6H-perovskite Ba3MgSb2O9, Li substitutional on Mg, in the growth regime where the defect forms most readily; r²SCAN with HSE06 band edges (remark: further charges may be stable); defect formation energy at mid-gap: -0.02 eV
CdGaSbS (space group R3m), neutral Ga vacancy, Ga-rich regime; r²SCAN+rVV10; defect formation energy: 2.55 eV
Bi5Fe2O12 (space group C2/m), (100) facet, Bi-terminated, with Bi and 2 O beneath; r2SCAN meta-GGA; outward relaxation of surface Bi atoms relative to the slab center: -0.21 Å
Os2Si3 (space group Pbcn), N on Si's site, site 8d at 0.13 0.4 0.4; r²SCAN with HSE06 band edges (remark: further charges may be stable); (+1/0) level relative to the valence band maximum: 0.84 eV; (+1/0) level's depth below the conduction band minimum: 0.59 eV; (0/-1) level relative to the valence band maximum: 0.93 eV; (0/-1) level's depth below the conduction band minimum: 0.49 eV; (-1/-3) level relative to the valence band maximum: 0.99 eV; (-1/-3) level's depth below the conduction band minimum: 0.43 eV